DFT results

- monoclinic potassium tetrafluoromanganate(III) (KMnF4) in P2_1/c, no. 14: DFT (PBE) calculated band gap 1.6 eV